Computed values

[DFT (PBEsol)] LiInNb2N4 (F222): average DOS within approximately ±0.4 eV of the Fermi level = 0.307 states/eV per atom